DFT results

When a nanosheet of InBi₂SbTe₃Se₃ is calculated with HSE06@PBE, the EA is 4.56 eV.
We ran HSE06+D3(BJ) on a sheet of SnGeSb4Te8 [Cm] (1 layer) (remark: doubtful) and found that its EA is 4.74 eV.
When a nanosheet of monoclinic Sn₂AsPCl₂ [Pm] (thickness of 2 layers) is calculated with SCAN (remark: doubtful), the EA is 4.12 eV.
When a (100)-oriented orthorhombic AlGa₂As₃ surface [Imm2] (10.1 Å thick film) is calculated with rev-vdW-DF2, the EA is 4.46 eV.
We ran PBEsol on the (110) surface of zinc-blende BP [F-43m] (6.4 Å film) and found that its EA is 5.23 eV.
When the (11-20) surface of Y3Si2I [P-3m1] (4.1 Å film) is calculated with PBEsol, the EA is 3.36 eV.
When the (11-20) surface of Ga3PAs2 [P3m1] (3.9 Å film) is calculated with LDA, the EA is 3.78 eV.
We ran rev-vdW-DF2 on a nanosheet of monoclinic chromium thiophosphate [C2/m] (thickness of 2 layers) and found that its EA is 5.25 eV.
We ran LDA on a nanosheet of orthorhombic Sn₃CdO₄ [Amm2] (thickness of 2 layers) (remark: doubtful) and found that its EA is 4.89 eV.
When a (10-10) film of SiO2 (about 7 Å thick, with S for the outermost O) is calculated with PBEsol, the EA is 5.20 eV.
When the (001) surface of SiGe [C2/c] (13.9 Å film, hydrogen-capped) is calculated with r2SCAN, the EA is 3.68 eV.
We ran PBEsol on a (112̄0)-oriented rhombohedral Ga₄InSb₅ surface [R3m] (4.4 Å thick film) and found that its EA is 3.89 eV.
We ran MS2 on a sheet of GaS [R3m] (4 layers) and found that its EA is 3.95 eV.
We ran PBEsol on a nanosheet of aluminum chloride and found that its EA is 2.30 eV.
When the (11-20) surface of TiSiC2 [P3m1] (8.1 Å film) is calculated with PBE, the EA is 3.33 eV.
We ran PBEsol+D3(BJ) on a (110)-oriented chalcopyrite silver aluminum sulfide surface (6.0 Å thick film) and found that its EA is 4.30 eV.